First-principles data

rev-vdW-DF2 predicts that an ordered monolayer of the phosphonic acid C18H39O3P (R-PO(OH)2 → RPO3H* + ½ H2, R = octadecyl) on adsorbate-free Co(0001) surface (3.17 molecules per square nanometre, with 1 in the computational cell) (remark: this kind of calculation missed its lab check; such tilts were far too large) has an inclination of the molecular tails to the surface normal of 57 deg.

PBEsol on HSE06 geometries gives Ga on As's site next to S on As's site in zinc-blende GaAs in F-43m (charge +1, spin 1, about Cs symmetry, nucleus: Ga with 3 As at 2.44 to 2.47 Å and 1 Ga at 2.52 Å, 2.52 Å from the atom with the most spin) (remark: the ground state is unsure; the isotropic part lacks core polarization) an A_iso(⁶⁹Ga) of 108 MHz and a b(⁶⁹Ga) (axial hf term, A∥ = a + 2b) of 18.0 MHz.

r2SCAN molecular dynamics predicts that the recoil ejection of Si(NH2) from the surface of a-Si2N2O with 1.7 NH2/nm², 3.4 OH/nm² and 3.4 NH/nm² (outward-normal kick to Si(NH2) (2× Si-O, 1× Si-N surface bonds, Si at −2.33 Å relative to the highest atom), 1.18 nm² cell area, 0 K, one trajectory, 21.56 eV recoil) (remark: a learned potential made the glass) has a net potential-energy increase ΔE_p after 65.23 fs of 15.81 eV, a net potential-energy increase ΔE_p after 80.94 fs of 16.49 eV and a net potential-energy increase ΔE_p after 97.44 fs of 14.62 eV.

r2SCAN+rVV10 gives the ligand transfer F* + SnCl4 → Cl* + SnFCl3, which hands Cl to a top Zr atom (originally bonded to 5 F and 3 O) on ZrO2(-111) (monoclinic, fluorinated surface, 18.0 F/nm²) (cell area 1.33 nm²) (remark: not checked against measurements; the ligand ends on another atom; the starting site has a lower form; the surface is metastable, as it has a lower form) a ΔE (separated reactants → separated products) of 0.66 eV and an energy change on desorption of the gaseous product of 0.72 eV.

r2SCAN+rVV10 predicts that the ligand transfer Cl* + Htfac → tfac* + HCl (tfac = trifluoroacetylacetonate), which hands tfac to a top Hf atom (originally bonded to 4 O and 3 Cl) on HfO2(-111) (monoclinic, chlorinated surface, 9.2 Cl/nm²) (cell area 1.31 nm²) (remark: this method missed its lab check on barriers; a far lower form of the product probably exists; a higher saddle may lie on the way; a lower path may exist; includes the strain of a crowded layer) has an activation energy of the reverse reaction, measured from the adsorbed products of 0.71 eV.

r2SCAN predicts that a (11-22)-oriented AlN surface in P63mc (wurtzite structure, 18.4 Å slab, relaxed in the 1×1 cell, a corrugated cut whose sides interlock by 0.31 Å, with Al outermost on one side and N on the other, on the side cut with Al outermost, for the N atom 1.26 Å below the outermost atom) (remark: may depend on the slab's thickness) has a z − z_bulk (z along the outward surface normal) of 0.04 angstrom, a magnitude of the lateral shift from the unrelaxed bulk position of 0.17 angstrom, a net Bader charge of -2.40 e, a shortest nitrogen-aluminum distance of 1.904 angstrom and an atomic moment μ_at of 0.03 μ_B.

ωB97M-V//r2SCAN+rVV10 gives the etch step *Ti + *OH + HF(g) + NH3(g) → *Ti-F + H2O(g) + NH3(g) (HF turning OH into H2O, with NH3 as the proton's relay, with its F going to Ti) on hydroxylated SrO-terminated (001) surface of tetragonal SrTiO3 with 3.3 Sr–Sr bridging OH/nm² and 3.3 lattice OH/nm² (cell area 1.21 nm²) (remark: not checked against measurements; a better way to the gas may need less; the surface is metastable, as it has a lower form) a ΔE_des for both gaseous products of 1.40 eV.

r2SCAN + T-matrix and Boltzmann transport gives the point defect Fe_In in bixbyite In2O3 in Ia-3 (S6-symmetric In site, charge +1, 4 unpaired electrons, free-carrier scattering excluded) (remark: this method missed its lab check on dopants that give free carriers; the defect's scattering is probably a little low; leaves out scattering by the defect's spin or reorientation; the change in the bonds probably reaches beyond the atoms calculated) a defect concentration for a 10% reduction in lattice thermal conductivity at 300 K of 9.7e+19 per cm³.